Calculated properties

r²SCAN gives fluorine in an interstitial position next to a vanadium dopant on a silicon site in 4H-SiC (4H polytype, charge +2, Cs symmetry, atom: the defect's F, with 1 C and 1 V as neighbours) a valence angle ∠(C–F–V) of 163 degrees.